Calculated properties

crystal  system  method  remark  I$_{IR}$ per cell (E ⊥ surface) [km/mol]
α-cristobalite SiO$_{2}$(101) with a single-silanol density of 4.9 nm⁻²  band of the rock of CH3 bonded to N (mixed with the antisymmetric N-C stretch of CH3 bonded to N; the 3rd highest in wavenumber of 3 such; 6 modes per cell) at the reacting site after the step La-O-H* + Hf(NMe2)4 → La-O-Hf(NMe2)3* + HNMe2 (earlier: LaCp3 binds at O-H and loses Cp as CpH, then H2O replaces the grafted group's Cp with OH, releasing CpH (twice)), 1.6 nm² supercell  rev-vdW-DF2  not checked against measurements; other bonds also changed, which the equation doesn't show; the product may have lower forms  3.3
amorphous InGaZnO4 with 6.9 OH per nm²  band of the symmetric Si-O stretch of O bonded to C and Si (mixed with the O-C stretch of CH2 bonded to C and O; Ga-O stretch of O bonded to Ga and Si; one mode per cell) at the reacting site after the step O-H* + Si(OEt)4 → O-Si(OEt)3* + EtOH, 1.2 nm² cell  rev-vdW-DF2  not checked against measurements; one small patch, and a learned potential made the glass; the product may have lower forms  0.6
Si(100)-p(2×2) (clean, buckled dimers)  band of the umbrella of CH3 bonded to Si (3 modes per cell) at the reacting site after the step SiMe3Cl → SiMe3* + Cl*, 1.2 nm² supercell  DFT (PBEsol)  not checked against measurements; the product may have lower forms  7.0